Calculated properties

With PBEsol, we obtain for the band of the antisymmetric Si-H stretch of SiH2 bonded to C and Ge (one mode per cell) at the reacting site after the step SiH3CH3(g) → SiH2CH3* + H* (at neighbouring atoms of two dimers in one row (bare Si and bare Ge)) on bare Si(001) slab with the (2×1) reconstruction (A_cell = 2.4 nm²) (remark: not checked against measurements; the product may have lower forms) an infrared intensity (per cell, field normal to the surface) of 1.7 km/mol.